{"formula": "a-SiO2 (4.1 OH/nm²)", "case": "reaction O-H* + AlCl3 → O-AlCl2* + HCl at a full inhibitor layer of (dimethylamino)trimethylsilane (bound by SiMe3(NMe2) + H* → SiC3H9* + C2H7N; 2.8 per nm²), less one molecule per cell,, 1.45 nm² supercell", "xc": "r²SCAN+rVV10", "remark": "one patch of a glass that a learned potential made; the slab has a lower form", "interatomic distance between the reacting hydrogen and chlorine atoms at the transition state [Å]": 1.56, "shorter forming-or-breaking Al-O distance at the TS [Å]": 1.84, "longer of the two reacting Al-O distances at the TS [Å]": 2.00, "interatomic distance between the reacting oxygen and hydrogen atoms at the transition state [Å]": 1.19, "interatomic distance between the reacting aluminum and chlorine atoms at the transition state [Å]": 2.60}